Within TM, Al2PAs (Pmc21) (at 6 GPa) is found to have a volume of 20.1 Å³/atom.

Within r2SCAN, NiAgCu2 (P4mm) is found to have a volume of 12.6 Å³/atom.

Within r2SCAN, Ba3P2O2Se6 (P-3m1) (+1.5% biaxial strain in the (0001) plane) is found to have a strain normal to the (0001) plane of -0.713 %.

Within rVV10, VWSe2Te2 (P-6m2, No. 187) is found to have a density of states within about 0.2 eV of the Fermi level of 0.261 states/eV per atom, a spin polarisation near the Fermi level of -4.37 % and a largest spin moment on one atom of 0.928 μB.

ordered Sn0.75Ge0.25S0.5Se1.5 (P3m1, No. 156) was studied in r2SCAN+D3(BJ) (remark: without LO-TO splitting), where its highest zone-center phonon frequency equals 333 cm-1.

TaZr2TiN4 (Pmm2, No. 25) was studied in r2SCAN, where its density of states within about 0.2 eV of the Fermi level equals 0.386 states/eV per atom.

Within PBEsol, Sc2Si (P-62m, No. 189) is found to have a density of states within about 0.2 eV of the Fermi level of 1.327 states/eV per atom.

Sr2LaCu (P4mm, No. 99) was studied in PBEsol, where its elastic constant C33 equals 33.98 GPa, its elastic constant C44 equals 12.26 GPa, its Drude plasma energy (mean over directions) equals 2.559 eV, its Drude plasma energy (in the basal plane) equals 2.589 eV, its Drude plasma energy (along c) equals 2.497 eV and its resistivity times mean free path, ρλ (mean over directions) equals 19.78 10⁻¹⁶ Ω m².